Calculated properties

rev-vdW-DF2 predicts that the elementary step MoO2Br2* → MoOBr2* + O* on Al-covered Mo(321) with 5.4 preadsorbed Al atoms per nm² (A = 1.11 nm²) has a Mo-O distance in the transition state (breaking bond) of 2.97 Å, a magnitude of the transition state's imaginary frequency (rigid slab) of 106 cm-1, a net Bader charge on the adsorbate in the transition state of -3.60 e and a zero-point correction to the forward barrier of -0.02 eV.
HSE gives the point defect Ru_{Ga} in gallium nitride (charge +2, spin 1/2, about Cs symmetry, nucleus: Ru with 4 N at 1.88 to 1.93 Å, part of the defect and with the most spin) a net spin on the atom (in its Voronoi cell) of 0.651 electrons, a net s spin on the atom (in its PAW sphere) of 0.003 electrons, a net p spin on the atom (in its PAW sphere) of -0.005 electrons, a net d spin on the atom (in its PAW sphere) of 0.639 electrons and a net f spin on the atom (in its PAW sphere) of -0.001 electrons.
HSE gives the point defect N_{O} in A-type lanthana (net spin moment: 0 μB for charge +5, 1 μB for charge +4) (remark: an unsure charge correction; such values missed their lab check) a relaxation energy (charge +5, from the geometry of charge +4) of 1.41 eV, a Huang Rhys factor (charge +5, from the geometry of charge +4) of 46, an effective phonon energy (charge +5, along the +5/+4 configuration coordinate) of 27 meV, a relaxation energy (charge +4, from the geometry of charge +5) of 1.50 eV, a Huang Rhys factor (charge +4, from the geometry of charge +5) of 49 and an effective phonon energy (charge +4, along the +5/+4 configuration coordinate) of 27 meV.
r2SCAN-D4//ωB97X-D3(BJ) predicts that the gas-phase dissociative electron attachment e⁻ + TePhCl → TeCl⁻ + Ph (remark: not checked against measurements) has a thermochemical threshold energy at 0 K of 0.25 eV.
TASK on r2SCAN+rVV10 geometries gives the short-circuited Mo(110)/Pca2_1-ZrO2(001)/Mo(110) heterostructure (8 cation planes thick, bcc Mo strained to fit the film, abrupt single-domain model, polarization counted from cubic fluorite, with 1/2 O added and 1/2 H added for each outermost cation at its top interface, polarized toward the top interface) (remark: not checked against measurements) a shift of the top interface's electron barrier from the stoichiometric interface's of -0.06 eV.
GGA-PBEsol predicts that the point defect Gd_{In} in bixbyite indium(III) oxide (neutral defect on the C2 indium site) has an on-site force constant of Gd (softest direction) of 14.2 eV/Å², an on-site force constant of Gd (intermediate direction) of 17.1 eV/Å² and an on-site force constant of Gd (stiffest direction) of 18.5 eV/Å².
r2SCAN molecular dynamics predicts that one impact of a neutral 5 eV H atom on F-terminated Si(100)-(2×1) (one F per dimer atom) (0° incidence (along the normal), aimed 0.1 Å from the top Si atom, passing an F 1.5 Å above the top at 0.59 Å and an Si at the top at 0.10 Å, slab temperature 0 K) (remark: not checked against measurements; the total energy wasn't well conserved; one trajectory, not a mean) has a kinetic energy of the reflected H of 2.95 eV and a share of its energy that the reflected H keeps of 58.9 %.
HSE06 on r2SCAN geometries gives S_C at the 90° Shockley partial in carbon [Fd-3m, no. 227] (Burgers vector 1/6⟨112⟩, line along ⟨110⟩, glide plane (111), core structure: glide set, with the double-period reconstruction, one defect per 10.1 Å of line) (remark: not checked against measurements) a transition level above the bulk valence band (+1/0, in the bulk) of 3.65 eV and a transition level above the bulk valence band (0/-1, in the bulk) of 5.23 eV.